Calculated properties

Q: What does PET-OMAD-S (machine-learned potential) give for MgCdSSe (Pmm2) (-1% biaxial strain in the (001) plane)?
A: The atomic volume is 25.2 Å3/atom.

Task: estimate the rev-vdW-DF2 result for As1 I1 Sn2 (No. 26).
Answer: atomic volume 31.7 Å3/atom

Q: What does PET-OMat-S (machine-learned potential) give for La-123 (Ba₂LaCu₃O₇) (+3% biaxial strain in the (001) plane)?
A: The atomic volume is 14.7 Å3/atom.

Q: What does DFT (PBEsol) give for Hf1 O8 Ti2 W1 (No. 47)?
A: The atomic volume is 11.2 Å3/atom.

Task: estimate the DFT (PBEsol) result for SiC3 (R3m).
Answer: atomic volume 8.1 Å3/atom

Q: What does DFT (PBE) give for ordered Sn₀.₅Si₀.₅C (No. 156) (P3m1 order with 38% unlike pairs)?
A: The atomic volume is 13.4 Å3/atom.

Q: What does DFT (PBE) give for C1 N1 Nb1 Ta1 (No. 160)?
A: The atomic volume is 11.2 Å3/atom.

Task: estimate the CHGNet 0.3.0 (machine-learned potential) result for SrCaZrPtO6 (Pmmm).
Answer: atomic volume 13.6 Å3/atom

Q: What does DFT (PBE) give for Sn2CTe6 (C222) (at 2 GPa)?
A: The atomic volume is 40.6 Å3/atom.

Q: What does DFT (PBE) give for NaLaHf2O6 (Amm2)?
A: The atomic volume is 13.9 Å3/atom.

Task: estimate the DFT (r2SCAN) result for Hf3CN2 (C2/m).
Answer: atomic volume 11.8 Å3/atom

Task: estimate the DFT (PBEsol) result for O6 Si2 Sn1 (No. 15).
Answer: atomic volume 12.2 Å3/atom

Task: estimate the DFT-LDA result for O4 P1 Sb1 (No. 65).
Answer: atomic volume 10.8 Å3/atom

Q: What does DFT (r2SCAN) give for Ge1 Ni3 Pt1 Si3 (No. 6)?
A: The atomic volume is 13.1 Å3/atom.

Q: What does DFT (PBEsol) give for MgSnP2 (R3m)?
A: The atomic volume is 24.9 Å3/atom.

Task: estimate the PET-OMat-S (machine-learned potential) result for NiCo2Se4 (Fd-3m).
Answer: atomic volume 17.2 Å3/atom